First-principles data

| formula | symmetry | method | E<sub>pin</sub>(p-type) − E<sub>VBM</sub> [eV] | E<sub>C</sub> − E<sub>F</sub> at the n-type doping limit [eV] | lower of the n-type and p-type doping limits [eV] |
|---|---|---|---|---|---|
| scandium gallium sulfide ScGaS<sub>3</sub> | Cmc2<sub>1</sub> | the study of doping limits (r2SCAN+rVV10, against HSE06's band edges) | 0.38 | 0.04 | 0.04 |